{"formula": "a-SiO₂ slab with 4.1 surface OH per nm²", "case": "reaction [C4H12NSi]* + RuCpEt(CO)2 → [C4H12NSi]Ru(C5H5)Et(CO)* + CO (RuCpEt(CO)2 = dicarbonyl(cyclopentadienyl)(ethyl)ruthenium) at a full inhibitor layer of bis(dimethylamino)dimethylsilane (bound by SiMe2(NMe2)2 + H* → SiC4H12N* + C2H7N; 2.1 per nm²), less one molecule per cell,, supercell area 1.45 nm², p_gas = 10 Pa", "xc": "transition-state theory on r2SCAN+rVV10", "remark": "not checked against measurements; an unconfirmed saddle; one patch of a glass that a learned potential made; the reference layer relaxed to a lower form; the slab has a lower form; with estimated vibrations", "log10 of the forward prefactor in s⁻¹ at 250 °C, with the adsorbed state as the initial state": 12.8, "log10 of the forward rate constant from the adsorbed state (s⁻¹) at 250 °C": -11.7}
{"formula": "TiN (100), bare", "case": "reaction [C6H5O3P]H* + MoCl5 → [C6H5O3P]MoCl4* + HCl at a full inhibitor layer of phenylphosphonic acid (bound by PhPO3H2 → PC6H6O3* + ½ H2; 4.5 per nm²), supercell area 1.78 nm², p_gas = 10 Pa", "xc": "transition-state theory on r2SCAN+rVV10", "remark": "not checked against measurements; each molecule is taken to wait as the bound ion; from a constrained structure, not a true saddle; the adsorbed precursor is ionized, so this holds only at about one per cell; with estimated vibrations", "log10 of the forward prefactor in s⁻¹ at 400 °C, with the adsorbed state as the initial state": 10.8, "log10 of the forward rate constant from the adsorbed state (s⁻¹) at 400 °C": -14.3}